First-principles data

Calculations on an Y substitutional in cubic diamond (carbon) (neutral, 1 unpaired electron) with DFT-PBEsol (remark: from a small supercell, whose images affect the defect strongly; rough, as an atom is too loosely held to be harmonic; rough, as its distortion may be an artifact of one k-point) yield an Y–C stretching force constant for the nearest C atom of 29.4 eV/Å², a radial Y–C force constant kr (2nd closest neighbouring C atom) of 25.0 eV/Å², a k_stretch(Y–C) for the 3rd nearest C of 28.0 eV/Å² and an Y–C stretching force constant for the 4th nearest C atom of 20.7 eV/Å².

Calculations on an interstitial Au atom in baddeleyite-type hafnium oxide with DFT-r2SCAN yield a QTAIM charge of the Au atom with the defect in the +3 charge state of 1.04 e, a QTAIM charge of the Au atom with the defect in the +2 charge state of 0.69 e, a QTAIM charge of the Au atom with the defect in the +1 charge state of 0.31 e and a QTAIM charge of the Au atom with the defect in the -1 charge state of -0.53 e.

With r2SCAN on HSE06 geometries, we obtain for the H–vacancy complex (H(i)–V(O)) in zircon-type hafnium silicate (charge 0, spin 1/2, about Cs symmetry, nucleus: O with 1 Si at 1.62 Å and 2 Hf at 2.10 to 2.24 Å, 4.41 Å from the atom with the most spin, mean of 2 alike) (remark: this charge is never the stable one; in a test radical the isotropic part was over 25% off the all-electron value) an isotropic hyperfine parameter a for ¹⁷O of -23.4 MHz and an anisotropic ¹⁷O hyperfine coupling constant b (A∥ = a + 2b) of -2.57 MHz.

With r2SCAN+rVV10, we obtain for initially bare amorphous InGaZnO4, after replacing 12.0 O per nm² by S (1.16 nm² cell) (remark: a rebuilt layer, which a real surface needn't reach; from a provisional projection; one patch of a glass that a learned potential made; the slab may be too thin) a back-bond strength as mean ICOHP before modification, In–O bonds that stay intact at surface In bonding to 1 added S of -3.79 eV and an average In-O back-bond ICOHP after surface modification (unbroken bonds, surface In with 1 added S) of -3.82 eV.

Calculations on Si–NSi2H6 bond cleavage in gas-phase Si(NSi2H6) with CCSD(T)//ωB97X-D3(BJ) (remark: not checked against measurements) yield an energy required to break the bond at T = 0 K of 4.54 eV.

With ωB97M-V//ωB97X-D3(BJ), we obtain for the electron-induced ion-pair dissociation of gaseous HCNH into CH⁺ and NH⁻ (parent molecule: iminomethyl radical) (remark: not checked against measurements) a thermochemical threshold at 0 K of 17.34 eV.

With harmonic transition-state theory on rev-vdW-DF2, we obtain for the decomposition of adsorbed SiO to O and Si adatoms over cobalt/silicon-terminated CoSi(100) (remark: this method missed its lab check on barriers) a log₁₀ of the forward rate constant kf (s⁻¹) at 200 °C of 6.7, a log₁₀ of the forward rate constant kf (s⁻¹) at 300 °C of 7.8, a log₁₀ of the forward rate constant kf (s⁻¹) at 400 °C of 8.6, a log10 of the reverse rate coefficient in s⁻¹ per surface site at 300 °C, for unit coverages of the reacting species of 12.0 and a log10 of the reactive uptake coefficient per gas-surface collision at T = 300 °C of 0.0.

With RPBE//rev-vdW-DF2, we obtain for cyclo[C(CH2CH3)(SiI3)CHCHCHCH]* → cyclo[C(CH2CH3)(SiI2)CHCHCHCH]* + I* on Ni-terminated δ-Ni2Si(100) (axes b < a < c) (remark: not checked against measurements) an energy change of the surface reaction, each species adsorbed on its own of -2.01 eV.

Calculations on aqueous-phase Ge-O bond scission by H3PO4 in the SiGe oxide model cluster Ge(OH)3-OSi(OH)3 (3 further explicit waters, etchant at 1 mol/L, associative path) with ωB97M-V/SMD//B3LYP-D4 (remark: this method missed its lab check) yield an Eel(product complex) − Eel(separated reactants) of -63.8 kJ/mol.

Calculations on the reaction O-H* + SiMe3(NMe2) → O-SiMe3* + HNMe2 (first ligand exchange) on hydroxylated α-Al2O3(1-102), with 4.1 terminal OH and 4.1 bridging OH per nm² (1.22 nm² cell) with HSE06-D3(BJ)//r2SCAN+rVV10 (remark: not checked against measurements) yield a reaction energy at the most stable site found, from separated reactants to separated products of -1.19 eV.

Calculations on solid Zr(C13H14)Br2 (C13H14 has SMILES CC(C)(c1ccc[cH-]1)c1ccc[cH-]1) (molecular crystal, space group P21/m, 2 formula units per primitive cell) with rev-vdW-DF2 (remark: this method missed its lab check on differences between like compounds; this functional's sublimation energies depend on the pseudopotentials) yield a static energy of sublimation ΔE_sub, phonons and molecular vibrations excluded of 126.7 kJ/mol, a subl. enthalpy (298 K) of 122.6 kJ/mol, a cohesive energy of the crystal relative to unrelaxed molecules of 129.0 kJ/mol and an intramolecular energy change on going from the crystal conformation to the relaxed gas-phase conformation of -2.3 kJ/mol.

Calculations on a surface Zn atom (bonded to 3 O; 1.6 Å below the adsorbate-free surface's top heavy atom; one of 2 alike) beside intact adsorbed aniline on hydroxylated wurtzite ZnO(0001), with 5.6 bridging OH per nm² (coverage 0.92 per nm²) with r2SCAN+rVV10 (remark: the slab has an unscreened polarization field; a bond of the surface opens) yield a shortest Zn-O bond distance of 1.89 Å and a d_max(Zn–O) of 1.92 Å.

Calculations on a C-on-N substitution in AlN (aluminum nitride) (charge +1, spin 1, about C1 symmetry, nucleus: Al with 3 N at 1.85 Å and 1 C at 2.15 Å, 2.15 Å from the atom with the most spin) with DFT-HSE06 (remark: the isotropic part lacks core polarization) yield an aluminum-27 A-tensor principal value closest to zero of 3.00 MHz, an intermediate-magnitude principal value of the ²⁷Al hyperfine tensor of -19.8 MHz and a ²⁷Al principal hyperfine constant Aii (largest in magnitude) of -19.9 MHz.

With DFT-r2SCAN, we obtain for an O atom (bonded to 2 Ga and 1 Zn at 1.81 to 1.94 Å) in amorphous ternary oxide containing gallium and zinc in a mole ratio of 1 to 1 (defect-free, quenched sample 2) (remark: such values missed their lab check; a learned potential made the glass) a ¹⁷O quadrupolar coupling constant C_Q of 5.72 MHz and an asymmetry ηQ of the quadrupole coupling tensor of 0.47.

Calculations on the gas-phase dissociative ionization e⁻ + Ru(allyl)Br(CO)3 → RuBr(CO)3⁺ + allyl + 2 e⁻ with PBE0-D3(BJ)//ωB97X-D3(BJ) (remark: not checked against measurements) yield a thermochemical threshold at 0 K of 10.44 eV.

With DD-RSH-CAM, we obtain for an In-on-Ge substitution in quartz-type germanium dioxide (remark: the host's gap may be too wide; this method missed its lab check) a charge-state transition level (−1/0) referenced to the VBM of 3.73 eV and a charge-state transition level (−1/0) under the CBM of 4.94 eV.

With rev-vdW-DF2, we obtain for H adatom on the Mo(110) surface with an initial H areal density of 10.7 nm⁻² (1.12 nm² cell) (remark: this method missed its lab check on clean surfaces) an E_form (ref. H2(g)) of -0.64 eV and a change in E_ads with respect to the pristine surface (positive = less strongly bound) of 0.07 eV.

With LAK on r2SCAN geometries, we obtain for a Ga atom (bonded to 4 O at 1.77 to 1.90 Å) in a-InGaZnO (In:Ga:Zn = 1:3:6) (defect-free, quenched sample 4) (remark: such values missed their lab check; a learned potential made the glass) a ⁷¹Ga C_Q of -15.5 MHz.

Calculations on Ge on Al's site at the antiphase boundary on (110) in AlAs (aluminum arsenide) (F-43m, #216) (after sliding sideways from the ideal structure, charge +1) with HSE06 on r2SCAN geometries (remark: not checked against measurements; the reference site may not be converged) yield a ΔE_seg (site adjacent to the fault plane, nearest position, negative = segregation favored) of -0.864 eV.

Calculations on the aqueous-phase reaction of OH⁻ with SiHF2-SiH3 (Si cluster model) that breaks the Si-Si bond (3 further explicit waters, etchant at 1 mol/L, associative path) with ωB97M-V/SMD//B3LYP-D4 (remark: this method missed its lab check; the change with temperature is unreliable) yield a free energy of activation ΔG_act (80 °C, max. rise from reactants or any prior minimum) of 46.1 kJ/mol and a log₁₀(k_TST/s⁻¹) per bond (80 °C, [etchant] = 1 M) of 6.0.

With harmonic transition-state theory on rev-vdW-DF2, we obtain for the reaction Sc(Me-amd)Cp2* → Sc(CH3NC(CH3)NCH2)Cp2* + H* on Al/Sc-terminated Al3Sc(111) (Me-amd: N,N'-dimethylacetamidinate) (remark: this method missed its lab check on barriers) a log₁₀ of the forward rate constant kf (s⁻¹) at 200 °C of 1.3, a log₁₀ of the forward rate constant kf (s⁻¹) at 300 °C of 3.3, a log₁₀ of the forward rate constant kf (s⁻¹) at 400 °C of 4.8, a log10 of the reverse rate coefficient in s⁻¹ per surface site at 300 °C, for unit coverages of the reacting species of 2.2 and a log10 of the reactive uptake coefficient per gas-surface collision at T = 300 °C of -5.5.

With LAK, we obtain for NaAuIn2 (Cmcm) (r2SCAN structure, axes a < c < b) a Sharvin conductance per unit area through the (001) plane of 0.456 ×10¹⁵ S/m², a Sharvin conductance per unit area through the (100) plane of 0.448 ×10¹⁵ S/m², a Sharvin conductance per unit area through the (010) plane of 0.290 ×10¹⁵ S/m², a Sharvin conductance per unit area through the (110) plane of 0.425 ×10¹⁵ S/m², a Sharvin conductance per unit area through the (101) plane of 0.433 ×10¹⁵ S/m² and a Sharvin conductance per unit area through the (011) plane of 0.401 ×10¹⁵ S/m².

Calculations on the gas-phase dissociative ionization e⁻ + AlMeEt → AlMe⁺ + C2H5 + 2 e⁻ with CCSD(T)//ωB97X-D3(BJ) (remark: not checked against measurements) yield a thermochemical threshold at 0 K of 9.44 eV.

With optB88-vdW//rev-vdW-DF2, we obtain for BOC(CH3)(CHC(CH3)(O))* → acac* + B* on the Cu(111) surface (acac: acetylacetonate) (remark: the same calculation in rev-vdW-DF2 missed its lab check) a forward barrier Ea,fwd, referenced to the adsorbed reactant of 2.09 eV.